Computed values

r2SCAN meta-GGA gives Ca5Sn3H (I4/mcm) a calculated fundamental gap including spin–orbit effects of 0.00 eV.
r2SCAN+rVV10 gives Rb2Cd3Br8 (C2/m) a formation energy from the elements of -1.3 eV/atom.